Simulation summary

Within MACE-MPA-0+D3(BJ) (machine-learned potential), HfPtS4 (P2/m, no. 10) is found to have an E_f of -0.97 eV per atom.